Calculated properties

- Nb in Im-3m, F trapped at a vacancy, F next to 5 Nb: r2SCAN minimum F-Nb distance 2.26 Å, distance from F to the nearest ideal Nb lattice site (vacant) 1.32 Å